{"formula": "ordered Ta0.5Nb0.5SeS", "sg": "Cm", "case": "(1,1) superlattice", "xc": "rev-vdW-DF2", "density of states N(E) averaged over approximately EF ± 0.4 eV [states/eV per atom]": 0.509}
{"formula": "Mg2Pd3Au3", "sg": "P21/m", "case": "(2,2) superlattice", "xc": "DFT-PBEsol", "density of states N(E) averaged over approximately EF ± 0.4 eV [states/eV per atom]": 0.387}
{"formula": "CaHfSb2", "sg": "R-3m", "xc": "DFT-PBEsol", "density of states N(E) averaged over approximately EF ± 0.4 eV [states/eV per atom]": 0.261}
{"formula": "Ta2Co", "sg": "I4/mcm", "xc": "SCAN+rVV10", "density of states N(E) averaged over approximately EF ± 0.4 eV [states/eV per atom]": 0.857}
{"formula": "Ti2Cd", "sg": "I4/mmm", "xc": "DFT-r2SCAN", "density of states N(E) averaged over approximately EF ± 0.4 eV [states/eV per atom]": 0.682}
{"formula": "Sr2Ca2NiCo3", "sg": "Pmm2", "case": "(1,1) superlattice", "xc": "DFT-r2SCAN", "density of states N(E) averaged over approximately EF ± 0.4 eV [states/eV per atom]": 0.700, "spin polarization near the Fermi level [%]": -40.99, "largest on-site spin moment [μ_B]": 1.574}
{"formula": "Na2NiCuAs2", "sg": "P-6m2", "xc": "DFT-r2SCAN", "density of states N(E) averaged over approximately EF ± 0.4 eV [states/eV per atom]": 0.583, "polycrystalline shear modulus in the Voigt-Reuss-Hill approximation [GPa]": 23.29, "E_Hill [GPa]": 60.43, "elastic stiffness c11 [GPa]": 138.5, "elastic stiffness c12 [GPa]": 83.01, "elastic stiffness c13 [GPa]": 16.93}
{"formula": "ordered YCo2Si0.5Ge0.5", "sg": "C2/m", "case": "(2,2) superlattice", "xc": "DFT-r2SCAN", "density of states N(E) averaged over approximately EF ± 0.4 eV [states/eV per atom]": 0.565, "spin polarization near the Fermi level [%]": -18.61, "largest on-site spin moment [μ_B]": 1.373}
{"formula": "Nb2V2CrMoAl2", "sg": "Pm", "case": "(1,1) superlattice", "xc": "v2-sregTM", "remark": "doubtful: the average over energy may be far from the value at the Fermi level itself, and can even change the other way", "density of states N(E) averaged over approximately EF ± 0.4 eV [states/eV per atom]": 1.124}
{"formula": "InSnBi", "sg": "P3m1", "xc": "DFT-HSE06", "density of states N(E) averaged over approximately EF ± 0.4 eV [states/eV per atom]": 0.466}
{"formula": "TaVIr2", "sg": "P4/mmm", "case": "3 + 3 superlattice", "xc": "SOGGA", "density of states N(E) averaged over approximately EF ± 0.4 eV [states/eV per atom]": 0.923}
{"formula": "LaPdGaN", "sg": "P4/nmm", "xc": "DFT-r2SCAN", "density of states N(E) averaged over approximately EF ± 0.4 eV [states/eV per atom]": 0.315}
{"formula": "Zn3Co", "sg": "I4/mmm", "xc": "DFT-r2SCAN", "density of states N(E) averaged over approximately EF ± 0.4 eV [states/eV per atom]": 0.615}
{"formula": "Ti2TaVN2", "sg": "P4mm", "xc": "DFT-r2SCAN", "density of states N(E) averaged over approximately EF ± 0.4 eV [states/eV per atom]": 0.498}
{"formula": "ordered TiTa0.5Nb0.5Bi", "sg": "P4mm", "case": "(1,1) superlattice", "xc": "WC", "remark": "doubtful: the average over energy may be far from the value at the Fermi level itself, and can even change the other way", "density of states N(E) averaged over approximately EF ± 0.4 eV [states/eV per atom]": 0.734}
{"formula": "Ba2MgCu3P4", "sg": "P-4m2", "xc": "DFT (LDA)", "density of states N(E) averaged over approximately EF ± 0.4 eV [states/eV per atom]": 0.209}
{"formula": "Au2In2Bi", "sg": "P3m1", "xc": "TM", "density of states N(E) averaged over approximately EF ± 0.4 eV [states/eV per atom]": 0.427}
{"formula": "HfTiCu3", "sg": "P21/m", "case": "(2,2) superlattice", "xc": "DFT-PBEsol", "density of states N(E) averaged over approximately EF ± 0.4 eV [states/eV per atom]": 0.511, "spin polarization near the Fermi level [%]": 2.06, "largest on-site spin moment [μ_B]": 0.217}
{"formula": "ScGaGeTe", "sg": "P2/m", "case": "(1,1) superlattice", "xc": "SCAN", "density of states N(E) averaged over approximately EF ± 0.4 eV [states/eV per atom]": 0.390}
{"formula": "Hf2ZrScNb4", "sg": "Cmm2", "case": "(1,1) superlattice", "xc": "DFT-HSE06", "density of states N(E) averaged over approximately EF ± 0.4 eV [states/eV per atom]": 1.087}
{"formula": "W2RuAg", "sg": "P4/mmm", "xc": "rVV10", "density of states N(E) averaged over approximately EF ± 0.4 eV [states/eV per atom]": 0.661}
{"formula": "HfZrInN", "sg": "P2/m", "case": "(1,1) superlattice", "xc": "DFT-PBEsol", "density of states N(E) averaged over approximately EF ± 0.4 eV [states/eV per atom]": 0.390}
{"formula": "SrSb2", "sg": "P21/m", "xc": "SCAN", "density of states N(E) averaged over approximately EF ± 0.4 eV [states/eV per atom]": 0.237}
{"formula": "BaPtSnGe2", "sg": "I4mm", "xc": "DFT-HSE06", "density of states N(E) averaged over approximately EF ± 0.4 eV [states/eV per atom]": 0.308}